Simulation summary

r²SCAN+rVV10 run on H diffusion along the coincidence interface of Cu(111) with two sheets of graphene, 12:13 interface supercell, layers twisted by 16.1°, graphene lattice strained -1.5% and -1.5% (remark: the same calculation in r2SCAN missed its lab check; an idealized interface) finished: energy of the substitutional H above the most stable state of H there = 1.03 eV, energy of the interstitial H above the most stable state of H there = 0.00 eV
DFT-r2SCAN run on H diffusion along the coincidence interface of Ir(111) with Al-terminated α-Al₂O₃(0001), coincidence-site match of 3:1 surface cells, θ = 30°, Al₂O₃ strain -1.1%, -1.1% (remark: this method missed its lab check; an idealized interface; the cell's two interfaces act on each other across the thin layer) finished: energy of the substitutional H above the most stable state of H there = 0.71 eV, energy of the interstitial H above the most stable state of H there = 0.00 eV
DFT-PBEsol run on H diffusion along the coherent interface of Ir(111) with Ru(0001), CSL-type match of 1:1 surface cells, in-plane rotation 0°, Ru strain 0.5% and 0.5% (remark: the same calculation in r2SCAN missed its lab check; an idealized interface) finished: energy of the substitutional H above the most stable state of H there = 1.36 eV
RPBE run on H diffusion along the coincidence interface between Mo (110) and the Ta-terminated (0001) face of WC-type TaN, coincidence-site match of 15:14 surface cells, θ = 0.4°, TaN strain 1.4%, -0.7% (remark: the same calculation in r2SCAN missed its lab check; an idealized interface) finished: energy of the substitutional H above the most stable state of H there = 2.30 eV, energy of the interstitial H above the most stable state of H there = 0.00 eV
DFT-r2SCAN run on H diffusion in bulk hcp Ti (remark: this method missed its lab check) finished: energy of the substitutional H above the most stable state of H there = 2.06 eV, energy of the interstitial H above the most stable state of H there = 0.00 eV